DFT results

Ni6Si2B (P-62m, #189) / DFT-r2SCAN (remark: metallic, and in good metals electrons carry most of the heat) / electronic thermal conductivity by Wiedemann Franz at 300 K (PBEsol) 37 W/(m K) / bulk over shear modulus 2.71 / longitudinal sound speed 6.73 km/s / transverse sound speed 3.35 km/s / mean sound speed 3.76 km/s / Debye temperature 519 K / minimum lattice thermal conductivity 1.6 W/(m K)
Rh6ZrGe3P (P-6m2, #187) / DFT-r2SCAN / electrons per atom (filled shells, Zr 4d) 2.8 / band centre from the Fermi level (filled shells, Zr 4d) -2.74 eV / electrons per atom (filled shells, Rh 4d) 8.3 / band centre from the Fermi level (filled shells, Rh 4d) -3.11 eV / electrons per atom (filled shells, Ge 4s) 1.3 / band centre from the Fermi level (filled shells, Ge 4s) -9.77 eV
La3Pt8Ge (R3m) / DFT-r2SCAN / computed band gap 0.00 eV
La2Rh3Ge (R-3m) / DFT-r2SCAN / reflectance (450 nm) 49 % / reflectance (550 nm) 53 % / reflectance (633 nm) 55 % / reflectance (650 nm) 56 %
RhCs3O3 (Cmcm, #63) / r2SCAN+rVV10 / energy above hull 16 meV/atom / cohesive energy 3.66 eV/atom / density 5.27 g/cm³
Pt2MgSc3 (P4/mmm, #123) / DFT-r2SCAN / volume 19.2 Å³ per atom
Pd2Y3La (Pmc21, #26) / DFT-r2SCAN / colour CIELAB (L*) 77 / colour CIELAB (a*) 2 / colour CIELAB (b*) 11 / colour CIELAB (C*) 11
IrSr2O3 (Immm, #71) / DFT-r2SCAN / reflectance (450 nm) 21 % / reflectance (550 nm) 42 % / reflectance (633 nm) 45 % / reflectance (650 nm) 45 %
MnMg6CaO8 (P4/mmm, #123) / r2SCAN+U / bulk modulus 153 GPa
Tl3BrCl2 (Immm, #71) / DFT-HSE06 / computed least direct gap 2.87 eV / computed band gap with spin-orbit coupling 2.65 eV / computed least direct gap with spin-orbit coupling 2.65 eV
C12H14O5S (P-1, #2) / r2SCAN+rVV10 / electron effective mass 9.50 electron masses
GaAu3Pd12 (P4/mmm, #123) / DFT-r2SCAN / nearest neighbours (Pd–Ga) 2.70 Å / nearest neighbours (Pd–Pd) 2.70 Å / nearest neighbours (Pd–Au) 2.80 Å
Ca4Zn2Ga (R-3m) / DFT-r2SCAN / computed band gap 0.00 eV
Fe3Sc2Si5 (P4/mnc, #128) / DFT-r2SCAN / electrons per atom (filled shells, Sc 3d) 2.1 / band centre from the Fermi level (filled shells, Sc 3d) -2.58 eV / electrons per atom (filled shells, Fe 3d) 7.1 / band centre from the Fermi level (filled shells, Fe 3d) -1.93 eV / electrons per atom (filled shells, Si 3p) 2.9 / band centre from the Fermi level (filled shells, Si 3p) -4.25 eV
InAg2Y (P63/mmc, #194) / DFT-r2SCAN / quadrupole coupling size (In) 277 MHz / highest NQR line (In) 46.1 MHz
YbCo2Al8 (Pbam) / DFT-r2SCAN (remark: metallic, and in good metals electrons carry most of the heat) / bulk over shear modulus 1.38 / longitudinal sound speed 6.61 km/s / transverse sound speed 4.02 km/s / mean sound speed 4.44 km/s / Debye temperature 528 K / minimum lattice thermal conductivity 1.3 W/(m K)